{"compound": "L12 MgPt3", "method": "r²SCAN", "calculated band gap [eV]": 0.00}
{"compound": "Ge1 Mn1 O6 Te1", "space_group": "P312, No. 149", "method": "HSE06", "calculated band gap [eV]": 3.22}
{"compound": "Co1 Se1 Y2", "space_group": "Cmcm, No. 63", "method": "r²SCAN", "calculated band gap [eV]": 0.00}
{"compound": "Ca2 Ge3 Rh4 Sn1", "space_group": "P-4m2, No. 115", "method": "HSE06", "calculated band gap [eV]": 0.00}
{"compound": "B4 Cd3 O12 Pb3", "space_group": "P6_3/m, No. 176", "method": "r²SCAN", "calculated band gap [eV]": 3.05}
{"compound": "K2Ca(TeO3)2", "space_group": "R-3m", "method": "HSE06", "calculated band gap [eV]": 4.89}
{"compound": "Br1 Cs2 I3 Mg1", "space_group": "Immm, No. 71", "method": "HSE06", "calculated band gap [eV]": 3.94}
{"compound": "Pu3 Rb4 Se8 Th1", "space_group": "R-3m, No. 166", "method": "HSE06", "calculated band gap [eV]": 0.00}
{"compound": "Nb2 Pd3 Se8", "space_group": "Pbam, No. 55", "method": "r²SCAN", "calculated band gap [eV]": 0.70}
{"compound": "Cs2BaCd2S4", "space_group": "C2/m", "method": "HSE06", "calculated band gap [eV]": 2.85}
{"compound": "Fe5O(PO4)3", "space_group": "P21/m", "method": "r2SCAN+U", "calculated band gap [eV]": 1.10}
{"compound": "Co1 O6 Rh1 Yb2", "space_group": "C2/m, No. 12", "method": "HSE06", "calculated band gap [eV]": 2.47}
{"compound": "GeSbTe3", "space_group": "R-3", "method": "HSE06", "calculated band gap [eV]": 0.54}
{"compound": "Bi2 Cs2 Se5 Zn1", "space_group": "Pnma, No. 62", "method": "HSE06", "calculated band gap [eV]": 2.03}
{"compound": "In3 Te3 Y10", "space_group": "P-62m, No. 189", "method": "r²SCAN", "calculated band gap [eV]": 0.00}
{"compound": "As1 Ba1 F7", "space_group": "P-1, No. 2", "method": "HSE06", "calculated band gap [eV]": 6.39}